{"compound": "6-fold site of α-AlF₃(011̄2)", "system": "ligand transfer F* + BBr3 → Br* + BFBr2, which hands Br to a top Al atom (originally bonded to 6 F), surface unit cell of 1.92 nm²", "method": "r2SCAN+rVV10", "new bromine–aluminum bond length in the product [Å]": 2.31}